DFT results

Task: estimate the HSE03 result for AgLa2P2O (space group C2/m).
Answer: calculated energy gap 0.44 eV

Q: What does HSE06 give for CuRuNb2 (space group Fm-3m)?
A: The lowest q = 0 optical phonon frequency ν_opt (minus sign if imaginary) is 76.63 cm^-1.

Q: What does HSE06 give for GaAl2Sc3N6 (space group P3m1)?
A: The calculated energy gap is 3.96 eV.

Task: estimate the HSE06 result for YV2Sn2 (space group I4/mmm).
Answer: heat of formation -0.26 eV atom⁻¹

Q: What does HSE06+BSE give for TlLi2Cl3 (space group Immm)?
A: The binding energy Eb of the lowest-energy direct exciton is 0.812 eV, the E_opt (first bright exciton) is 4.129 eV and the n_BSE(589 nm) is 2.055.

Task: estimate the vdW-DF-cx result for MoO2I2 (space group C2/c) (at 2 GPa).
Answer: DOS near EF (about ±0.2 eV) 0.223 states/eV per atom

Q: What does r2SCAN give for ordered Al0.8Ga0.2N (space group Immm)?
A: The heat of formation is -1.19 eV atom⁻¹.

Q: What does r²SCAN+D3(BJ) give for ordered SnS0.5Se1.5 (space group Pm)?
A: The lowest q = 0 optical phonon frequency ν_opt (minus sign if imaginary) is 66.15 cm^-1.